Computed values

Task: estimate the r2SCAN meta-GGA result for silicon substituting for aluminum near the interface of amorphous Al2O3 on amorphous InGaZn4O7 (0.5 Å from interface 1 in a-Al2O3, coordinated by 5 O) (remark: one site in one model; shallow levels aren't counted).
Answer: stable charge state across the a-InGaZn4O7 band gap 1 e

Task: estimate the TASK result for tungsten substituting for zinc near the interface of amorphous HfO2 on amorphous InGaZn4O7 (within non-crystalline HfO2, 0.3 Å from interface no. 1) (remark: one site in one model; shallow levels aren't counted; includes a wider rearrangement of the stack).
Answer: stable charge state across the a-InGaZn4O7 band gap 4 e